First-principles data

## rubidium arsenide in P63/mmc
PET-OMAD-S (machine-learned potential) results
C44: 4.20 GPa
isotropic Poisson ratio (VRH): 0.302
longitudinal sound speed in the polycrystalline material: 2.316 km/s
transverse wave speed c_T in a polycrystalline solid: 1.233 km/s
θ_D^el: 118.2 K